Mo₆TiHf₇ (space group Pm, monoclinic) by hybrid DFT (HSE06) (remark: doubtful: it includes the strain energy of another functional's geometry) -> ΔH_mix relative to Ti₄Mo₃ (R3̄m) and Hf₄Mo₃ (R3̄m) 4.394 meV/atom
Mo₆Ti₇Hf (space group Pm, monoclinic) by hybrid DFT (HSE06) (remark: doubtful: it includes the strain energy of another functional's geometry) -> ΔH_mix relative to Ti₄Mo₃ (R3̄m) and Hf₄Mo₃ (R3̄m) 4.703 meV/atom